MgCdSTe (P3m1)
functional: vdW-DF3-opt2
volume: 29.1 Å³ per atom

In₂Al₂PSb₃ (R3m), -1% (0001) biaxial strain
functional: PET-OMat-S (machine-learned potential)
volume: 30.2 Å³ per atom